At the r2SCAN level, VIr (#141) shows a density of states within about 0.2 eV of the Fermi energy of 0.877 states/eV per atom, an average electron speed at the Fermi level of 3.291 10⁵ m/s, a direction-averaged ω_p of 5.157 eV, an intraband plasma frequency ω_p (E ∥ ab) of 5.253 eV, a c-axis Drude plasma frequency of 4.960 eV and a direction-averaged ρλ of 8.585 10⁻¹⁶ Ω m².
At the SCAN level, Cu2STe (P-4m2) (+1.6% biaxial strain in the (100) plane) shows a theoretical band-gap energy of 0.00 eV.
According to HSE06, Ag2SrSnCl6 (#146) has a theoretical band-gap energy of 4.34 eV.
At the PBEsol level, Be5CdTe6 (P31m) shows an average volume per atom of 23.7 A^3/atom.
According to r2SCAN, Al6P2As3Sb (#115) has an average volume per atom of 23.1 A^3/atom.
According to HSE06, Ba2SrSeO6 (#225) has an average volume per atom of 14.6 A^3/atom.
At the r2SCAN+D3(BJ)-ATM level, NaAl2BiO6 (#146) (remark: without LO-TO splitting) shows a highest-frequency Γ mode without LO–TO splitting of 747 cm-1.
According to SevenNet-0 (machine-learned potential), ZrCu2Ga (Fm-3m) (-0.75% uniaxial strain along [111]) has an energy relative to the unstrained structure of -0.001 meV per atom and a uniaxial stress (tension positive) of 0.005 GPa.
At the HSE06 level, B20 ruthenium monosilicide (-0.5% uniaxial strain parallel to [110]) (remark: without LO-TO splitting) shows a highest-frequency Γ mode without LO–TO splitting of 462 cm-1.
According to optB88-vdW, CuC2N3 (copper(I) dicyanamide) (#63) has an average volume per atom of 12.8 A^3/atom.
At the HSE06 level, ordered Mg0.75Hg0.25O (#187) shows an average volume per atom of 13.0 A^3/atom.
According to PBEsol, ordered Al0.75Ga0.25P0.25As0.5Sb0.25 (#1) has an E_f of -0.34 eV per atom.
According to HSE06, CuPtSn8 (#21) (remark: without LO-TO splitting) has a highest-frequency Γ mode without LO–TO splitting of 156 cm-1.
According to PBEsol, TiW2Sn (#40) has an E_f of -0.02 eV per atom.
At the r2SCAN level, YCuSnSe2S (#9) ((100) plane strained biaxially by +2.4%, remaining dimensions unchanged) shows an average nearest-neighbor distance ⟨d_NN⟩ of 2.497 Å, a shortest bond length from Cu to its first coordination sphere of 2.318 Å and a longest Cu bond length in the first coordination shell of 2.603 Å.
According to LDA, CuScAl4O8 (#160) has a conduction-band effective mass of 0.47 m0.